Computed values

| formula | space group | system | functional | remark | result |
|---|---|---|---|---|---|
| Ti<sub>3</sub>Rh<sub>3</sub>Pt<sub>3</sub>CuPd<sub>2</sub> | P-1 | - | r2SCAN meta-GGA | - | volume 14.3 Å³/atom |
| Li2ClBr | P-4m2 | neutral Br vacancy, 32-atom cell | LC-ωPBE | - | computed gap between filled and empty levels 5.938 eV; net spin moment of the cell 1 μB; largest spin moment on one atom 0.012 μB |
| Zr<sub>3</sub>Pd<sub>3</sub>NiAs<sub>4</sub> | Pm | neutral vacancy on the palladium sublattice (next to 4 As), 33-atom simulation cell | r2SCAN meta-GGA | - | density of states within about 0.4 eV of the Fermi level 0.276 states/eV per atom |
| Ga<sub>2</sub>Al<sub>3</sub>N<sub>5</sub> | I4/mmm | - | PET-OMat-S (machine-learned potential) | - | volume 8.9 Å³/atom |
| KAuS<sub>3</sub> | C2/c | neutral vacancy on the potassium sublattice, vs. pure elements, 30 atoms/cell | r2SCAN+D3(BJ)-ATM | doubtful: it includes the strain energy of another functional's geometry | formation energy 3.71 eV |
| Na<sub>2</sub>AgSbBr<sub>6</sub> | R3 | bromine-site tellurium (site 1 of 2), 1 in every 24 substituted | HSE06 hybrid DFT | - | computed widest gap near the Fermi level 1.653 eV; computed gap between filled and empty levels 0.735 eV; net spin moment of the cell 1 μB; largest spin moment on one atom 0.483 μB |
| Mg<sub>2</sub>Ge<sub>3</sub>O<sub>8</sub> | C2/m | - | HSE06 hybrid DFT | doubtful | hole mass (harmonic mean over directions) 2.398 m_e |
| TiAuAl(11-20) | P-6m2 | t<sub>film</sub> = 8.7 Å | r2SCAN meta-GGA | - | work function 4.60 eV |
| Zr<sub>5</sub>Ti<sub>5</sub>Ge<sub>6</sub> | Amm2 | neutral vacancy on the zirconium sublattice (next to 5 Ge, 5 Ti and 5 Zr), 32-atom simulation cell | DFT (PBEsol) | - | density of states within about 0.4 eV of the Fermi level 0.670 states/eV per atom |
| In<sub>4</sub>SeS<sub>3</sub> | P1 | - | SevenNet-0+D3(BJ) (machine-learned potential) | doubtful: it relaxed to a cell whose proportions differ from the given one's by over 8% | formation energy -0.58 eV/atom |
| BiPTe | Pnma | - | HSE06 hybrid DFT | - | computed band gap 0.00 eV |
| LaYCu2O2Te2 | P4mm | neutral O vacancy, 32-atom cell | HSE06 hybrid DFT | - | computed widest gap near the Fermi level 1.062 eV; computed gap between filled and empty levels 1.062 eV |
| Sc<sub>3</sub>Ga<sub>2</sub>N<sub>5</sub>(0 0 1) | Immm | t<sub>film</sub> = 7.7 Å | HSE06 hybrid DFT | - | electron affinity 2.35 eV |
| In<sub>3</sub>BiTe<sub>4</sub>(1 0 0) | I4/mmm | t<sub>film</sub> = 15.6 Å | DFT (PBEsol) | - | computed band gap 0.00 eV |
| In<sub>3</sub>GaAl<sub>3</sub>P<sub>7</sub> | Cm | - | HSE06 hybrid DFT | - | computed widest gap near the Fermi level 1.844 eV; computed gap between filled and empty levels 1.844 eV |
| TaNbMoP<sub>3</sub>(0 1 0) | Cm | t<sub>film</sub> = 9.8 Å | AM05 | - | work function 3.98 eV |
| Cs<sub>2</sub>SnBrI<sub>3</sub>(1 0 0) | Immm | t<sub>film</sub> = 11.5 Å | HSE06 hybrid DFT | - | mean distance to the nearest neighbour 3.224 Å; distance between the film's outermost nuclei 9.398 Å; shortest distance between two atoms 2.716 Å |
| WMo2ReSe8 | Pm | - | optB86b-vdW | doubtful: it includes the strain energy of another functional's geometry | formation energy -0.49 eV/atom |
| Ti<sub>5</sub>IrGa<sub>2</sub> | I4/mmm | - | BEEF-vdW | - | density of states within about 0.4 eV of the Fermi level 0.886 states/eV per atom |
| MgZn<sub>5</sub>S<sub>5</sub>Se | Cm | neutral vacancy on the sulfur sublattice (site 4 of 5), vs. pure elements, 36 atoms/cell | r2SCAN+rVV10 | doubtful: it includes the strain energy of another functional's geometry | formation energy 4.39 eV |
| IrF4 | Fdd2 | (100) surface, 9.4 Å film | r2SCAN meta-GGA | - | computed band gap 0.30 eV |
| Sr<sub>2</sub>ScBiO<sub>6</sub> | R-3 | - | SOGGA | - | volume 13.7 Å³/atom |
| Si<sub>2</sub>GeSn(1 0 0) | P2/m | H-capped slab of thickness 13.3 Å | HSE06 hybrid DFT | - | computed smallest direct gap 0.683 eV |
| Hf<sub>3</sub>Cu<sub>4</sub>Si<sub>2</sub> | P-62m | - | PET-MAD-S 1.6 (machine-learned potential) | - | formation energy -0.52 eV/atom |
| cubic perovskite BaMoO3 | Pm-3m | Ca substituting for Mo, 1 in 8 | r2SCAN meta-GGA | - | lattice constant a 4.072 Å; mean distance from the doped site to its 6 nearest neighbours 2.178 Å; change in volume per atom 2.552 % |
| Al6C3N2 | R-3m | Br substituting for C (4-fold site), 1 in 9 | DFT (PBEsol) | - | substitution energy 2.38 eV |
| AgHgSI | P2<sub>1</sub>2<sub>1</sub>2<sub>1</sub> | iodine-site bromine, 1 in every 8 substituted | r2SCAN meta-GGA | - | lattice constant a 7.132 Å; lattice constant b 7.764 Å; lattice constant c 8.594 Å; mean distance from the doped site to its 2 nearest neighbours 2.728 Å; change in volume per atom -1.022 % |
| MgPtCuIn | F-43m | - | r2SCAN+SOC | - | volume 16.2 Å³/atom |
| MoNi<sub>2</sub>Si<sub>2</sub> | P4/mbm | - | rVV10 | - | density of states within about 0.2 eV of the Fermi level 0.155 states/eV per atom |
| HfTiSe4 | C2/m | - | r2SCAN+D3(BJ) | - | lattice constant a 13.75 Å; lattice constant b 3.651 Å; lattice constant c 6.322 Å; density 6.382 g/cm³; mean distance to the nearest neighbour 2.584 Å; β of the conventional cell 117.3 ° |
| GaAl<sub>5</sub>N<sub>4</sub>P<sub>2</sub> | P3m1 | neutral aluminum-on-phosphorus antisite defect (next to 4 Al), vs. pure elements, 36 atoms/cell | TM | doubtful: it includes the strain energy of another functional's geometry | formation energy 2.25 eV |
| thortveitite-type In2Ge2O7 | C2/m | Be substituting for In, 1 in 6 | HSE06 hybrid DFT | doubtful: it includes the strain energy of another functional's geometry | substitution energy 1.98 eV |